PBEsol on HSE06 geometries gives Cl_O-Zr_Al in α-aluminum(III) oxide (charge 0, spin 1, about C1 symmetry, nucleus: O with 3 Al at 1.79 to 1.90 Å and 1 Zr at 2.11 Å, 2.11 Å from the atom with the most spin) (remark: the ground state is unsure) an isotropic ¹⁷O hyperfine coupling a of 1.12 MHz, an axial ¹⁷O hyperfine coupling b (A∥ = a + 2b) of -3.05 MHz, a quadrupole coupling eQVzz/h of ¹⁷O of 2.06 MHz and a net spin on the atom (in its Voronoi cell) of 0.090 electrons.
r2SCAN on HSE06 geometries gives Hf on Si's site next to interstitial Cu in alpha-quartz SiO2 [P3221] (charge 0, spin 1/2, about C1 symmetry, nucleus: O with 1 Si at 1.59 Å and 1 Hf at 1.98 Å, 2.56 Å from the atom with the most spin) (remark: this charge is never the stable one; in a test radical the isotropic part was over 25% off the all-electron value) an isotropic ¹⁷O hyperfine coupling a of -51.5 MHz and an axial ¹⁷O hyperfine coupling b (A∥ = a + 2b) of -15.2 MHz.
PBEsol on HSE06 geometries predicts that Al_Hf-Ti_Hf in hafnium zirconate [No. 7] (polar orthorhombic phase, Hf and Zr in alternate (001) planes, charge -2, spin 1/2, about C1 symmetry, nucleus: O with 1 Hf at 2.00 Å, 1 Zr at 2.10 Å and 1 Ti at 2.13 Å, 2.13 Å from the atom with the most spin) has an isotropic ¹⁷O hyperfine coupling a of 0.37 MHz, an axial ¹⁷O hyperfine coupling b (A∥ = a + 2b) of -1.92 MHz, a quadrupole coupling eQVzz/h of ¹⁷O of 1.52 MHz and a net spin on the atom (in its Voronoi cell) of 0.024 electrons.
r2SCAN on HSE06 geometries gives Ca_Ga-Vac_O in monoclinic gallium sesquioxide (charge 0, spin 1/2, on the O site with 3 Ga at a mean 1.91 Å and the Ga site with 6 O at a mean 2.00 Å, about C1 symmetry, nucleus: O with 3 Ga at 1.83 to 1.96 Å, 3.26 Å from the atom with the most spin) (remark: this charge is never the stable one; in a test radical the isotropic part was over 25% off the all-electron value) an isotropic ¹⁷O hyperfine coupling a of -14.3 MHz and an axial ¹⁷O hyperfine coupling b (A∥ = a + 2b) of -2.39 MHz.
DD-PBE0 on HSE06 geometries gives Pb_Zr in m-zirconium(IV) oxide (charge -1, spin 1/2, about C1 symmetry, nucleus: O with 2 Zr at 2.00 to 2.10 Å and 1 Pb at 2.19 Å, 2.19 Å from the atom with the most spin) (remark: this charge is never the stable one) an isotropic ¹⁷O hyperfine coupling a of -60.8 MHz, an axial ¹⁷O hyperfine coupling b (A∥ = a + 2b) of -14.9 MHz, a quadrupole coupling eQVzz/h of ¹⁷O of -2.78 MHz and a net spin on the atom (in its Voronoi cell) of 0.093 electrons.
HSE06 predicts that N_O-Zr_Hf in monoclinic hafnium(IV) oxide [No. 14] (charge +2, spin 1/2, on the O site with 3 Hf at a mean 2.08 Å, about C1 symmetry, nucleus: O with 1 Zr at 2.07 Å and 2 Hf at 2.08 to 2.15 Å, 2.62 Å from the atom with the most spin) has an isotropic ¹⁷O hyperfine coupling a of -5.05 MHz, an axial ¹⁷O hyperfine coupling b (A∥ = a + 2b) of -5.16 MHz, a quadrupole coupling eQVzz/h of ¹⁷O of 0.73 MHz, a field-gradient asymmetry η of 0.78, a net spin on the atom (in its Voronoi cell) of 0.031 electrons and a net s spin on the atom (in its PAW sphere) of 0.001 electrons.
HSE06 gives Ni_Hf in hafnium(IV) silicate [No. 141] (charge -2, spin 1, about C2v symmetry, nucleus: O with 1 Si at 1.61 Å, 1 Hf at 2.16 Å and 1 Ni at 2.20 Å, 2.2 Å from the atom with the most spin, mean of 2 alike) an isotropic ¹⁷O hyperfine coupling a of -13.6 MHz, an axial ¹⁷O hyperfine coupling b (A∥ = a + 2b) of -2.18 MHz, a net spin on the atom (in its Voronoi cell) of 0.018 electrons, a net s spin on the atom (in its PAW sphere) of 0.003 electrons and a net p spin on the atom (in its PAW sphere) of 0.014 electrons.
r2SCAN on HSE06 geometries gives Zr_Y-Oᵢ in cubic yttrium sesquioxide [No. 206] (charge 0, spin 1/2, on the Y site with 6 O at a mean 2.28 Å, about C1 symmetry, nucleus: O with 4 Y at 2.23 to 2.32 Å, 2.82 Å from the atom with the most spin) (remark: this charge is never the stable one; in a test radical the isotropic part was over 25% off the all-electron value) an isotropic ¹⁷O hyperfine coupling a of -7.25 MHz and an axial ¹⁷O hyperfine coupling b (A∥ = a + 2b) of -5.68 MHz.
PBEsol on HSE06 geometries gives Ag_Zn-Na_Zn in wurtzite zinc monoxide (charge -1, spin 1/2, about Cs symmetry, nucleus: O with 2 Zn at 1.92 Å, 1 Ag at 2.02 Å and 1 Na at 2.25 Å, 2.02 Å from the atom with the most spin) (remark: sensitive to the k-mesh) an isotropic ¹⁷O hyperfine coupling a of -15.9 MHz, an axial ¹⁷O hyperfine coupling b (A∥ = a + 2b) of -34.0 MHz, a quadrupole coupling eQVzz/h of ¹⁷O of -4.08 MHz and a net spin on the atom (in its Voronoi cell) of 0.220 electrons.
HSE06 gives F on O's site next to F on O's site in rutile TiO2 [P42/mnm] (charge 0, spin 1, about C2 symmetry, nucleus: O with 3 Ti at 1.86 to 2.03 Å, 2.03 Å from the atom with the most spin, mean of 2 alike) an isotropic ¹⁷O hyperfine coupling a of 2.82 MHz, an axial ¹⁷O hyperfine coupling b (A∥ = a + 2b) of -1.23 MHz, a net spin on the atom (in its Voronoi cell) of 0.015 electrons, a net s spin on the atom (in its PAW sphere) of -0.001 electrons and a net p spin on the atom (in its PAW sphere) of -0.007 electrons.
PBEsol on HSE06 geometries predicts that Co_Ti in antiferrodistortive strontium titanium trioxide (charge +1, spin 1, about C1 symmetry, nucleus: O with 1 Ti at 1.88 Å, 1 Co at 1.99 Å and 3 Sr at 2.68 to 2.77 Å, 1.99 Å from the atom with the most spin) (remark: a lower, rearranged state exists; some of the distortion may be the host's own) has an isotropic ¹⁷O hyperfine coupling a of -0.91 MHz, an axial ¹⁷O hyperfine coupling b (A∥ = a + 2b) of 0.36 MHz, a quadrupole coupling eQVzz/h of ¹⁷O of -4.24 MHz and a net spin on the atom (in its Voronoi cell) of -0.014 electrons.